Calculated properties

| formula | symmetry | case | method | mean lattice thermal conductivity at 300 K by the Boltzmann equation in HSE06, with one element's mass changed [W/(m K)] | lattice thermal conductivity in its best direction at 300 K by the Boltzmann equation in HSE06, with one element's mass changed [W/(m K)] | lattice thermal conductivity in its worst direction at 300 K by the Boltzmann equation in HSE06, with one element's mass changed [W/(m K)] | ratio of the best direction's lattice thermal conductivity to the worst's at 300 K by the Boltzmann equation in HSE06, with one element's mass changed | mean lattice thermal conductivity with one isotope of each element at 300 K by the Boltzmann equation in HSE06, with one element's mass changed [W/(m K)] | mean width of the phonons, as a share of their frequency, at 300 K by the Boltzmann equation in HSE06, with one element's mass changed [%] |
|---|---|---|---|---|---|---|---|---|---|
| Mg2InSbO6 | R3 | temperature: 300, mass of: Mg, mass: 118.0 | Boltzmann equation in the hybrid HSE06, with Mg's mass set to 118 | 9.94 | 10.17 | 9.82 | 1.04 | 10.15 | 1.66 |